Simulation summary

1. LiVO2 (R-3m): PBEsol formation energy per atom -2.34 eV per atom
2. Cd2Zn3S4Se (R3m): PBE formation energy per atom -0.69 eV per atom
3. AgInI₄ (No. 10): PBE (remark: doubtful: it includes the strain energy of another functional's geometry) formation energy per atom -0.52 eV per atom
4. CdSnGe₂O₇ (No. 5): PBEsol formation energy per atom -1.64 eV per atom
5. Al₄InGaSe₆, 2D form: PET-MAD-S 1.6 (machine-learned potential) formation energy per atom -0.77 eV per atom
6. Hf₂ZrMoPb₂ (No. 71): PET-MAD-S 1.6 (machine-learned potential) (remark: doubtful: it relaxed to a cell whose proportions differ from the given one's by over 8%) formation energy per atom -0.06 eV per atom
7. YNbO₄ (No. 4): PBE formation energy per atom -3.11 eV per atom
8. Pb₁₂S₁₀TeSe (No. 12): PBE formation energy per atom -0.52 eV per atom
9. MgSnGe₂O₄ (No. 38): LDA formation energy per atom -1.73 eV per atom
10. hexagonal WSi₂ (No. 180): optB88-vdW (remark: doubtful: it includes the strain energy of another functional's geometry) formation energy per atom -0.07 eV per atom [measured: WSi2 (I4/mmm): formation enthalpy = -91.8 kJ/mol]
11. GaAl3As4 (Amm2): PBEsol formation energy per atom -0.40 eV per atom
12. BaSrBiNbO₆ (No. 82): optB88-vdW formation energy per atom -2.83 eV per atom
13. Cd₄MgZn₃Se₃Te₅ (No. 6): r²SCAN formation energy per atom -0.70 eV per atom
14. TaMnGe4 (C2/m): PBE (remark: doubtful: it includes the strain energy of another functional's geometry) formation energy per atom 0.01 eV per atom
15. InSbTe₃, 2D form: LAK (remark: doubtful: it includes the strain energy of another functional's geometry) formation energy per atom -0.18 eV per atom
16. TiVGeSi₃ (No. 5): PET-OMAD-S (machine-learned potential) formation energy per atom -0.54 eV per atom
17. Sn₂PbS₃ (No. 164): PET-MAD-S 1.6 (machine-learned potential) formation energy per atom -0.52 eV per atom
18. PdCu₃As₂ (No. 115): LDA formation energy per atom -0.07 eV per atom
19. MoCr2Ge6 (C222): LDA formation energy per atom 0.01 eV per atom
20. MnFeNi6 (Fm-3m): LDA (remark: doubtful: it includes the strain energy of another functional's geometry) formation energy per atom -0.03 eV per atom
21. In₆Te₃SeS₂, 2D form: PBEsol formation energy per atom -0.37 eV per atom
22. Fe₃Ni₂ (No. 166): WC formation energy per atom 0.04 eV per atom
23. TiIrSi2 (P21/m): r²SCAN (remark: doubtful: it includes the strain energy of another functional's geometry) formation energy per atom -0.63 eV per atom
24. InAl₃N₄ (No. 156): PBE (remark: doubtful: it includes the strain energy of another functional's geometry) formation energy per atom -0.94 eV per atom